trigonal barium scandium molybdenum oxide Ba3Sc2MoO9 in No. 164 / HSE06 / calculated band gap 3.2 eV
rhombohedral Y-Mn-Co compound Y2Mn2Co15 in No. 166 / r2SCAN / elongation of the Wulff shape 1 / equilibrium morphology flatness 1 / dominant facet family's share of the equilibrium crystal shape (ECS) area 29 % / Wulff-averaged surface energy 2.132 J/m² / formation energy ΔEf for a 5 nm crystallite 0.104 eV atom⁻¹ / equilibrium crystal shape (ECS) sphericity Ψ 0.97
La3ThN4 in Pm-3m / r2SCAN / volume per atom 18 A^3/atom
NaTl-type LiZn, (221) facet / r2SCAN / γ_surf 0.8 J/m²